Sc5Ru4Au in P4/mmm, #123 was studied in r²SCAN, where its surface energy γ of the lowest-energy face in its most stable termination equals 0.99 J m⁻² and its work function of the most stable termination of the lowest-energy surface equals 2.87 eV. Zr5AlSb3 in P6_3/mcm, #193 was studied in r²SCAN, where its surface energy γ of the lowest-energy face in its most stable termination equals 0.69 J m⁻². LaYO2 in R-3m, #166 was studied in r²SCAN, where its surface energy γ of the lowest-energy face in its most stable termination equals 0.73 J m⁻² and its work function of the most stable termination of the lowest-energy surface equals 2.87 eV. Sc5SiSe4 in I4/m, #87 was studied in GGA-PBEsol, where its surface energy γ of the lowest-energy face in its most stable termination equals 0.63 J m⁻² and its work function of the most stable termination of the lowest-energy surface equals 3.31 eV.